According to DFT-r2SCAN, rock-salt sodium bromide in Fm-3m has a magnetic moment per atom of 0.00 μ_B/atom.
According to DFT-r2SCAN, the (110) facet of B11 AuTi in P4/nmm has a WF of 4.56 eV.
At the DFT-r2SCAN level, tetragonal Rh2CuO4 shows a magnetic moment per atom of 0.14 μ_B/atom.
According to DFT-r2SCAN, the (110) facet of WHfO4 in P2/c has a surface energy σ of 0.54 J m-2.
At the DFT-r2SCAN level, the (110) facet of IrFe2 in I4/mmm shows a surface energy σ of 2.57 J m-2.
At the DFT-r2SCAN level, FeSi-type osmium monosilicide shows a bulk modulus of 224 GPa.
According to DFT-r2SCAN, the (112) facet of SnCaBa in Pnma has a surface energy σ of 0.65 J m-2.
At the r2SCAN+rVV10 level, B1 lead monoselenide shows a magnetic moment per atom of 0.00 μ_B/atom.
According to r2SCAN+rVV10, CaSrCl2F2 in P4/nmm has a bulk modulus of 61 GPa.
According to DFT-HSE06, TiO(SO4)·H2O in P212121 has a computed energy band gap of 4.24 eV.
At the DFT-r2SCAN level, the (001) surface of ThOs2Ge2 in I4/mmm shows a WF of 2.81 eV.
According to DFT-r2SCAN, Ni2Rh7 in P-31m has an enthalpy of formation of 0.04 eV atom⁻¹.